Task: estimate the r2SCAN meta-GGA result for Ca2RuZnO6 (I4/m).
Answer: min. optical phonon freq. at Γ (imag. as negative) -117.1 cm⁻¹

Task: estimate the r2SCAN meta-GGA result for CdPb5S2Se4 (P1, #1) (on the lattice of CdHg5S2Se4).
Answer: min. optical phonon freq. at Γ (imag. as negative) 18.10 cm⁻¹